Simulation summary

SnAuAgS₂Te (Cc) / GGA-PBEsol / electron band mass: 0.48 m0
Al2Ga3N3As2 (C2) / r²SCAN / electron band mass: 0.14 m0
RbKCdO2 (I4mm) / r²SCAN / electron band mass: 0.71 m0
K7RbPd4S4Se4 (P1) / r²SCAN (remark: doubtful) / electron band mass: 0.63 m0
TaGaBaO₅ (C2/c) / MGGAC / electron band mass: 0.80 m0
SrLa2S2F4 (I4/mmm) / GGA-PBEsol / electron band mass: 0.54 m0
Sr₄SbTe₂Cl (I4/mmm) / r²SCAN (remark: doubtful) / electron band mass: 0.38 m0
kermesite (Sb₂OS₂) (P1̄), 2D slab, 2-layer / BLYP+D3 / electron band mass: 1.18 m0